{"compound": "Fe₅NiO₈", "space_group": "R3̄m, #166", "system": "(011̄2)-oriented surface, Fe termination above NiFeO₄", "method": "r2SCAN", "work function Φ [eV]": 3.90}
{"compound": "BaGePt", "space_group": "P2₁3, #198", "system": "(110)-oriented surface, Ba termination above BaGePt", "method": "r2SCAN", "work function Φ [eV]": 2.22}
{"compound": "Tb3Tl5", "space_group": "Cmcm", "system": "(110) surface, ending in Tl over Tb", "method": "r2SCAN", "work function Φ [eV]": 3.83}
{"compound": "Ag₂Ca₃Zn", "space_group": "P4/mmm, #123", "system": "(001)-oriented surface, Ag termination above Ca and Ag", "method": "r2SCAN", "work function Φ [eV]": 3.92}
{"compound": "CaGa₄", "space_group": "C2/m, #12", "system": "(110)-oriented surface, Ga termination above Ga and Ga", "method": "r2SCAN", "work function Φ [eV]": 4.47}
{"compound": "La₁₀O₃Si₈", "space_group": "P6/mmm, #191", "system": "(112̄0)-oriented surface, Si termination above 2 Si", "method": "r2SCAN", "work function Φ [eV]": 3.93}
{"compound": "Ca₃P₄Pd₂", "space_group": "C2/m, #12", "system": "(001)-oriented surface, P termination above Ca", "method": "r2SCAN", "work function Φ [eV]": 4.13}
{"compound": "S₂Sc₄Se", "space_group": "R3̄m, #166", "system": "(0001)-oriented surface, half a layer of Se termination above Sc", "method": "r2SCAN", "work function Φ [eV]": 4.75}